First-principles data

Q: What does r²SCAN give for the tetragonal Ba4InO(001) surface (I4_1/a, no. 88) (4.5 Å film)?
A: The density of states within about 0.2 eV of the Fermi energy is 0.601 states/eV per atom.

Q: What does GGA-PBEsol give for the tetragonal FePd2Cu(100) surface (I4/mmm, no. 139) (9.7 Å film)?
A: The density of states within about 0.2 eV of the Fermi energy is 0.752 states/eV per atom, the spin polarization ratio near the Fermi energy is -65.64 % and the maximum site-projected spin moment is 3.333 μ_B.